sapphire (Al$_{2}$O$_{3}$), fluorine dopant on an oxygen site next to a gallium dopant on an aluminum site, charge 0, spin 1/2, about C1 symmetry, nucleus: O with 3 Al at 1.82 to 1.94 Å and 1 Ga at 1.93 Å, 1.93 Å from the atom with the most spin
functional: DD-PBE0 on HSE06 geometries
remark: this charge is never the stable one
isotropic hyperfine interaction with the oxygen-17 nucleus: -107 MHz
¹⁷O anisotropic hfi parameter (A∥ − a)/2: -13.4 MHz
nuclear quadrupole coupling constant of ¹⁷O: 2.52 MHz
N↑ − N↓ in the atom's Voronoi cell: 0.085 electrons

monoclinic ZrO2 in P21/c, Ni on Zr's site, charge 0, spin 1, about C1 symmetry, nucleus: O with 1 Ni at 1.87 Å and 2 Zr at 2.06 to 2.14 Å, 1.87 Å from the atom with the most spin
functional: r2SCAN on HSE06 geometries
remark: a lower, rearranged state exists; in a test radical the isotropic part was over 25% off the all-electron value
isotropic hyperfine interaction with the oxygen-17 nucleus: -3.76 MHz
¹⁷O anisotropic hfi parameter (A∥ − a)/2: 2.19 MHz

monoclinic HfO$_{2}$, tungsten dopant on a hafnium site next to an oxygen vacancy defect, charge +2, spin 1, on the O site with 3 Hf at a mean 2.08 Å, about C1 symmetry, nucleus: O with 1 W at 2.00 Å and 2 Hf at 2.12 to 2.14 Å, 2.0 Å from the atom with the most spin
functional: r2SCAN on HSE06 geometries
remark: in a test radical the isotropic part was over 25% off the all-electron value
isotropic hyperfine interaction with the oxygen-17 nucleus: -4.62 MHz
¹⁷O anisotropic hfi parameter (A∥ − a)/2: -3.53 MHz